DFT results

## ε-Mn4N, under 3 GPa pressure
HSE03 results
density of states within about 0.2 eV of the Fermi level: 0.636 states/eV per atom
spin polarisation near the Fermi level: -83.49 %
largest spin moment on one atom: 4.175 μB
measured: Mn4N (ε, Pm-3m) at ambient pressure: ordered moment 3.85 μB (for Mn, 77 K, corner site Mn I (0,0,0), neutron diffraction)

## ReIr5 (Cmmm), +3% biaxial strain in the (001) plane
WC results
density of states within about 0.2 eV of the Fermi level: 0.817 states/eV per atom

## Pt2 W1 (Cmcm, #63)
MS2 results
density of states within about 0.2 eV of the Fermi level: 0.419 states/eV per atom

## La2Ru3Co (R-3m)
PBEsol results
density of states within about 0.2 eV of the Fermi level: 1.176 states/eV per atom
spin polarisation near the Fermi level: -37.81 %
shear modulus (Hill average): 15.85 GPa
Young's modulus (Hill average): 45.94 GPa
elastic constant C11: 179.2 GPa
elastic constant C12: 158.9 GPa

## Ge1 Nb1 Ti1 (P-62m, #189)
PBEsol results
density of states within about 0.2 eV of the Fermi level: 0.755 states/eV per atom
shear modulus (Hill average): 84.56 GPa
Young's modulus (Hill average): 218.1 GPa
elastic constant C11: 279.3 GPa
elastic constant C12: 114.8 GPa
elastic constant C13: 130.8 GPa

## Hf1 N4 Nb1 Zr2 (Pmmm, #47)
GAM results
density of states within about 0.2 eV of the Fermi level: 0.349 states/eV per atom

## Ni2Cu2Sn (I4mm)
LDA results
density of states within about 0.2 eV of the Fermi level: 0.563 states/eV per atom

## Mg2PtZn3 (R-3m)
PBEsol results
density of states within about 0.2 eV of the Fermi level: 0.261 states/eV per atom
shear modulus (Hill average): 62.66 GPa
Young's modulus (Hill average): 156.6 GPa
elastic constant C11: 171.7 GPa
elastic constant C12: 57.70 GPa
elastic constant C13: 65.46 GPa

## Al1 Au2 Y1 (Fm-3m, #225), lattice fixed to that of YAu2In
LDA results
density of states within about 0.2 eV of the Fermi level: 0.431 states/eV per atom
mean Fermi velocity: 7.892 10⁵ m/s

## Hg1 In2 Te2 (P2_1/m, #11)
PBEsol results
density of states within about 0.2 eV of the Fermi level: 0.376 states/eV per atom
shear modulus (Hill average): 9.19 GPa
Young's modulus (Hill average): 25.40 GPa
Poisson's ratio (Hill average): 0.382
longitudinal speed of sound in a polycrystal: 2.507 km/s
transverse speed of sound in a polycrystal: 1.095 km/s

## Nb2 Pd1 S4 Se2 (C2/m, #12), -0.5% axial strain in the [010] direction
r2SCAN+D3(BJ) results
density of states within about 0.2 eV of the Fermi level: 0.159 states/eV per atom
energy relative to the unstrained cell: 0.227 meV/atom
uniaxial stress, positive in tension: -0.798 GPa

## Ta3Ni (Pm-3n)
LDA results
density of states within about 0.2 eV of the Fermi level: 0.973 states/eV per atom